an O vacancy holding two H in amorphous In-Ga-Zn oxide (In:Ga:Zn = 10:1:1), mean over sites, Fermi level at the conduction band minimum, against ½O2 and ½H2 by DD-PBE0 (remark: a learned potential made the glass; not checked against measurements) -> defect formation energy, q = +2 2.25 eV, defect formation energy, q = 0 3.74 eV
CH3C(C)CH3 adsorbed on Ru(10-11) by r²SCAN+rVV10//rev-vdW-DF2 (remark: the same calculation in rev-vdW-DF2 missed its lab check) -> formation energy w.r.t. CH4(g) + H2(g) 2.32 eV